Simulation summary

According to r2SCAN-D4//ωB97X-D3(BJ), the gas-phase dissociation Mo(NtBu)(NMe2) → Mo(NtBu) + NMe2 (remark: not checked against measurements; a ground state's spin is unsure) has a bond cleavage energy at 0 K of 3.81 eV.

At the CCSD(T)//ωB97X-D3(BJ) level, the gas-phase dissociation InMe(OMe)2 → In(OMe)2 + CH3 (remark: not checked against measurements) shows a bond cleavage energy at 0 K of 2.66 eV.

At the ωB97M-V//ωB97X-D3(BJ) level, the gas-phase dissociation SnH2Et → SnH2 + C2H5 (remark: not checked against measurements) shows a bond cleavage energy at 0 K of 1.54 eV.

At the ωB97M-V//ωB97X-D3(BJ) level, the gas-phase dissociation BH2(SMe) → BH2 + SMe (remark: not checked against measurements) shows a bond cleavage energy at 0 K of 4.81 eV.

According to PBE0-D3(BJ)//ωB97X-D3(BJ), the gas-phase dissociation SiH3Et → SiH2Et + H (remark: not checked against measurements) has a bond cleavage energy at 0 K of 3.73 eV.

According to r2SCAN-D4//ωB97X-D3(BJ), the gas-phase dissociation Ta(NEt2) → Ta + NEt2 (remark: not checked against measurements; an atom's spin-orbit lowering may be too small) has a bond cleavage energy at 0 K of 3.65 eV.

According to B2GP-PLYP-D3(BJ)//ωB97X-D3(BJ), cleavage of the AlH(SiH<sub>3</sub>)–H bond in gas-phase AlH<sub>2</sub>(SiH<sub>3</sub>) (remark: not checked against measurements) has a bond cleavage energy at 0 K of 3.41 eV.

At the B2GP-PLYP-D3(BJ)//ωB97X-D3(BJ) level, the gas-phase dissociation FeCp(SiH3)(CO) → FeCp(CO) + SiH3 (remark: not checked against measurements; spin-contaminated) shows a bond cleavage energy at 0 K of 2.61 eV.

At the ωB97M-V//ωB97X-D3(BJ) level, the gas-phase dissociation pyrrolidine → NC4H8 + H (remark: not checked against measurements) shows a bond cleavage energy at 0 K of 3.83 eV.

At the CCSD(T)//ωB97X-D3(BJ) level, cleavage of the LaCl–Cl bond in gas-phase LaCl<sub>2</sub> (remark: not checked against measurements; a ground state's spin is unsure) shows a bond cleavage energy at 0 K of 5.12 eV.

According to ωB97M-V//ωB97X-D3(BJ), vapor-phase Y(SH)<sub>2</sub> splitting into neutral Y(SH) and SH fragments (remark: not checked against measurements) has a bond cleavage energy at 0 K of 3.52 eV.

According to CCSD(T)//ωB97X-D3(BJ), the gas-phase dissociation BF3(SMe2) → BF3 + Me2S (remark: not checked against measurements) has a bond cleavage energy at 0 K of 0.37 eV.